compound  space group  case  theory  remark  result
β-Si3N4(0001) covered with OH (6.0 nm⁻²) and NH (6.0 nm⁻²)  -  band of the N-H stretch of weakly hydrogen-bonded NH bonded to two Si (one mode per cell) at the reacting site after the step O-H* + HfCl4 → O-HfCl3* + HCl, cell area 1.5 nm²  PBEsol  the product may have lower forms  d_avg of the bonds involved in the stretching mode 1.028 Å
scandium-doped wurtzite ZnO (8.33% of the cation sites) with 4.17% compensating cation vacancies  -  no applied stress, one SQS realization with cell contents Zn42Sc4O48, uniformly poled (one domain)  r2SCAN  not checked against measurements; functionals disagree widely  stress-form piezoelectric constant (e33) 2.07 C/m²
Rh  Fm-3m  Ti-N pair (Ti on Rh's site and interstitial N), 108-site supercell, 4.26 Å apart, sharing 1 host neighbour, N beside 6 Rh  RPBE on rescaled r²SCAN geometries  not checked against measurements; the interaction reaches far, so further shells and periodic images may matter  binding energy (positive for attraction) 0.077 eV
Pca2₁ Hf0.5Zr0.5O2 with Ba on 3.12% and W on 3.12% of the cation sites  -  σ = 0, single SQS configuration, Hf15Zr15BaWO64  HSE06  -  mean strain-clamped static permittivity, electronic plus ionic 26.0; clamped static relative permittivity along a (long axis) 21.3; static dielectric constant along b at fixed strain 28.6; static dielectric tensor component ε33 at fixed strain, with 3 along the polar axis c 28.0
wurtzite ZnO  P63mc  vanadium (V, which isn't a vacancy) on Zn's site, charge +1, spin 1, about C3v symmetry  PBEsol on HSE06 geometries  -  combined contribution of all oxygen atoms to the net spin magnetisation 0.20 electrons; combined contribution of all vanadium atoms to the net spin magnetisation 1.67 electrons; combined contribution of all zinc atoms to the net spin magnetisation 0.13 electrons
non-crystalline In–Ga–Zn oxide with [In]:[Ga]:[Zn] = 1:1:2  -  Zn atom (bonded to 4 O and 1 H; to 4 O without the defect; 1.97 Å from the defect) at an O vacancy holding two H (charge 0; as two H on metals; the missing O was bonded to 1 In, 1 Ga and 2 Zn; nearest metals In at 2.1 Å, Zn at 2.1 Å, Zn at 2.1 Å, Ga at 2.5 Å and Zn at 3.4 Å)  LAK on r²SCAN geometries  such values missed their lab check; a learned potential made the glass  C_Q (e²qQ/h) of ⁶⁷Zn -7.4 MHz
amorphous In-Ga-Zn oxide (In:Ga:Zn = 4:1:1)  -  O atom (of a hydroxyl; neighbours Ga at 1.98 Å (which has 4 O), Zn at 2.05 Å (4 O), In at 2.23 Å (6 O); H at 1.023 Å; 1.02 Å from the defect) at interstitial H (charge +1; as a hydroxyl; nearest metals Zn at 2.4 Å, Ga at 2.5 Å, In at 2.6 Å, In at 2.8 Å and In at 2.9 Å), 1 eV broadening, energy scale calibrated to ZnO's measured peak  LAK with a full core hole on r²SCAN geometries  not checked against measurements; a learned potential made the glass  absolute height of the 1st of 3 peaks in the oxygen K-edge absorption spectrum 0.93 Mb; O K-edge XANES peak height (absolute cross section, 2nd of 3 peaks) 1.06 Mb; O K-edge absorption cross section at the 3rd of 3 peaks 1.31 Mb
TaSi2  P6222  K on Si's site  r2SCAN  not checked against measurements  defect formation energy of dissolved K, chemical potentials fixed by bulk K and bulk Si 6.73 eV
bare InP(110)  -  C atom (bonded to O and 2 C) of intact adsorbed hexafluoroacetylacetone (enol), coverage 0.68 per nm²  r²SCAN ΔSCF on r²SCAN+rVV10 geometries  its lab check passed, but had no case like this  C 1s core ionization energy (relative to the vacuum level of the surface with no adsorbate, calibrated using one experimental peak) 291.09 eV
OH/H-terminated Si0.5Ge0.5(100) (OH on Si and H on Ge of each dimer, alternating sides along the row)  -  C atom (in C2H4; bonded to 2 H and C, and to Ge of the surface) of reacted C2H4 (inserted into a surface Ge-Si bond), coverage = 0.82/nm2  r²SCAN on r²SCAN+rVV10 geometries  one random arrangement of the alloy; other products may be lower  ground-state partial charge on C from Bader analysis -0.29 e; Bader charge on C in the core-hole state, including the charge of the hole -1.16 e; Bader electron gain ΔN of the adsorbate in response to core ionization (overestimates the transferred charge) 0.55
diffusion of the interstitial O along the coincidence interface of RuAl(110) with Ti(0001)  -  matched at 10:18 surface cells, rotated by 5.3°, Ti strained by -2.2% and -4.2%  PBEsol  the same calculation in r2SCAN missed its lab check; an idealized interface; the defect probably lies lower away from the interface  migration barrier along [001] 1.24 eV; migration barrier along [1-10] 1.24 eV; lowest-direction migration energy relative to bulk -0.14 eV; migration barrier in the easiest direction minus the bulk's, plus the segregation energy -3.22 eV
near-interface V_O–N defect in the Al2O3/Al0.25Ga0.75N(0001) stack  -  0.8 Å deep in a-Al2O3 on Ga-face Al0.25Ga0.75N (0001), interface 1  HSE06  one site in one model; this method missed its lab check  trap energy ET − EV for the +1/0 transition, with respect to the Al0.25Ga0.75N valence band 1.34 eV; trap energy ET − EV for the 0/-1 transition, with respect to the Al0.25Ga0.75N valence band 2.44 eV